DFT results

a free-standing (111) film of 5 cation layers cut from non-polar orthorhombic (Pbcn) Hf0.5Zr0.5O2, indexed on a 4.9 × 5.7 × 5.2 Å cell, Hf and Zr in alternate planes, in-plane lattice relaxed, with areas as cut, bare by LDA on r²SCAN+rVV10 geometries (remark: not checked against measurements; the film left that phase as it relaxed, and what it became depends on the search) => slab energy in excess of the bulk crystal divided by the total area of both surfaces 0.592 J m-2, energy above the bulk monoclinic (P21/c) polymorph 373.1 meV per cation, absolute vacuum-level difference between the two surfaces 0.01 eV
a free-standing (0001) film of 6 cation layers cut from wurtzite (P63mc) AlN, 2×2 cell, with 1 × (Cl⁻ added on the positive face and H⁺ added on the negative face) per 33 Å² cell, faces named by its polarization as cut by PBEsol on r²SCAN+rVV10 geometries (remark: not checked against measurements; the film left that phase as it relaxed, and what it became depends on the search) => surface excess energy per unit area relative to the parent crystal and gaseous HCl at 0 K, averaged over both sides 1.613 J m-2, E − E(bulk P63mc wurtzite + free HCl) at 0 K 279.6 meV per cation